rhombohedral Al$_{4}$As$_{4}$GaP (R3m, #160); r²SCAN; bulk modulus B: 78 GPa
Pd10ZnCd (C2/m); GGA-PBEsol; bulk modulus B: 186 GPa
InAlSi2 (P4/mmm); GGA-PBEsol; bulk modulus B: 60 GPa
IrRhZnSi (F-43m); GGA-PBEsol; bulk modulus B: 252 GPa
ZnCdAl2Ga2O8 (C2/m); MACE-MPA-0 (machine-learned potential); bulk modulus B: 178 GPa
AlCu3 (Pmmm); r²SCAN; bulk modulus B: 149 GPa
orthorhombic AuBaGa$_{2}$Mg (Imm2, #44); GGA-PBEsol; bulk modulus B: 56 GPa
hexagonal Ag$_{2}$CaGa$_{3}$ (P6/mmm, #191); PET-MAD-S 1.6 (machine-learned potential); bulk modulus B: 69 GPa